[DFT-r2SCAN] Pb6S7Sn (Immm, orthorhombic), neutral vacancy on the lead sublattice (site 3 of 3), 28-atom supercell, elemental reference states: energy of formation = 1.7 eV
[DFT-r2SCAN] C7Hf2Ta2V3 (R3m, rhombohedral): ΔEf = -0.7 eV/atom
[optB86b-vdW] natisite-type GeNa2O5Ti, antimony atom occupying a germanium lattice site, substituted fraction x = 1/4 (remark: doubtful: it includes the strain energy of another functional's geometry): ΔE_sub = 2.5 eV
[SCAN+rVV10] Bi2SSb4Te8 (Cm, monoclinic), free-standing 2D crystal, 1-layer slab: IP = 5.1 eV